Sb in GaN by HSE06 momentum matrix elements and transition energies => radiative capture coefficient for electrons 2.06 10⁻¹³ cm³/s